Si-terminated PtSi(011) slab (axes b < a < c) carrying adsorbed CCHCC by rev-vdW-DF2 → shortest bond from adsorbate C to surface Si 1.82 Å, shortest bond from adsorbate C to surface Pt 2.15 Å, longest C-C bond length within the adsorbate 1.41 Å, C-H bond length within the adsorbate 1.10 Å
CoCp2 adsorbed on bare NiSi(010), in the setting Pnma, whose b is the shortest axis, associative (non-dissociative) adsorption at 0.89 nm⁻² by rev-vdW-DF2 (remark: partly dissociated, with a bond stretched by over 18%; the thin slab distorts; the surface is metastable, as it has a lower form) → shortest bond from adsorbate C to surface Si 1.96 Å
CH* on Si-terminated tetragonal MoSi2(112) precovered with 7.3 Si*/nm², surface cell area 1.24 nm² by rev-vdW-DF2 (remark: the search may have missed a lower arrangement of the layer) → shortest bond from adsorbate C to surface Si 1.84 Å, C-H bond length within the adsorbate 1.10 Å
CNH adsorbed on Si-terminated C49-TiSi2(021) (axes a < c < b) by rev-vdW-DF2 → shortest bond from adsorbate C to surface Si 1.89 Å, shortest bond from adsorbate C to surface Ti 2.15 Å, shortest bond from adsorbate N to surface Si 1.87 Å, shortest bond from adsorbate N to surface Ti 2.19 Å, C-N bond length within the adsorbate 1.41 Å, N-H bond length within the adsorbate 1.02 Å